Simulation summary

Within PET-OMat-S (machine-learned potential), tetragonal FeRh3Ni3 (space group #107) is found to have an average volume per atom of 12.4 A^3/atom.
Within optPBE-vdW, HfV2Se6 (space group C2/m) is found to have an average volume per atom of 23.1 A^3/atom.
Within r2SCAN+SOC, Sn4Te3Se (space group Pm-3m) is found to have an average volume per atom of 31.0 A^3/atom.
Within CHGNet 0.3.0 (machine-learned potential), tetragonal CrGeAl2 (space group #139) (at 15 GPa) is found to have an average volume per atom of 12.9 A^3/atom.
cubic ordered Na0.25Li0.75NbO3 (space group #229) was studied in GGA-PBEsol, where its average volume per atom equals 12.1 A^3/atom.
Pd2AuCuSn4 (space group P-31m) was studied in r2SCAN+SOC, where its average volume per atom equals 20.3 A^3/atom.
Within PET-MAD-S 1.6 (machine-learned potential), Zr2PdSi2 (space group Immm) (+1% uniaxial strain along [010]) is found to have an average volume per atom of 17.0 A^3/atom.
orthorhombic InNbF5 (space group #74) was studied in GGA-PBEsol, where its average volume per atom equals 18.5 A^3/atom.